Simulation summary

diamond cubic Si in Fd-3m, interstitial Al, charge +2, spin 1/2, about Td symmetry, nucleus: Si with 4 Si at 2.35 to 2.36 Å, 9.73 Å from the atom with the most spin, mean of 12 alike | DD-PBE0 on HSE06 geometries (remark: the isotropic part lacks core polarization) | Fermi-contact hyperfine coupling a for silicon-29: -2.47 MHz | axial component b of the ²⁹Si hyperfine tensor (A∥ = a + 2b): -0.29 MHz